Computed values

Formula & Space group & Method & Volume per atom [Å³/atom] \\
\hline
rhombohedral CuGePS & R3m, No. 160 & DFT (PBEsol) & 18.4 \\